unsupported (111) nanosheet comprising 2 cationic layers of orthorhombic Pca21-ZrO₂, polar axis: c, adsorbed H₂O: 4 per face, cell area: 46 Å² / one-shot HSE06 on r²SCAN+rVV10 orbitals and geometries (remark: not checked against measurements; some molecules are loosely bound and turn easily; sensitive to the arrangement of H; the k-mesh can miss a band edge) / ionization potential E_vac − E_VBM at the positively polarized surface: 6.56 eV / IP on the negative side of the polarization: 6.86 eV / E_vac − E_CBM at the positive polar face: 0.86 eV / EA of the negatively polarized surface: 1.16 eV / theoretical energy band gap (counting any surface states): 5.7 eV
P42/nmc tetragonal HfO₂ containing 12.5% lanthanum and 12.5% tantalum on the metal sites, fully relaxed Hf₂₄La₄Ta₄O₆₄ supercell, one special quasi-random structure / r²SCAN+rVV10 (remark: the tetragonal cell is distorted, and is tetragonal only on average) / La effective coordination number: 7.5 / average bond length of La: 2.416 Å / Hf effective coordination number: 6.5 / average bond length of Hf: 2.136 Å / Ta effective coordination number: 5.5 / average bond length of Ta: 1.984 Å
gaseous AlEtCl⁻, singlet, anion of: chloro(ethyl)aluminium / ωB97X-D3(BJ) / zero-point energy correction: 1.750 eV
InGaZnO4 [P2/m], Ag on Ga's site, Ga and Zn ordered in rows, charge -1, spin 1/2, about Cs symmetry, nucleus: O with 2 Zn at 1.91 Å, 1 Ga at 1.96 Å and 1 Ag at 2.23 Å, 2.23 Å from the atom with the most spin / HSE06 hybrid DFT / oxygen-17 hyperfine interaction tensor eigenvalue closest to zero: -12.0 MHz / ¹⁷O principal hyperfine coupling constant (middle by magnitude): -12.1 MHz / largest-magnitude principal value of the ¹⁷O hyperfine tensor: -46.6 MHz / core-polarization contribution to the ¹⁷O isotropic hyperfine coupling constant: 9.27 MHz